Computed values

formula; symmetry; method; bulk modulus B_0 [GPa]
KTa3W2Ru4As2; P4/mmm; r2SCAN+rVV10; 157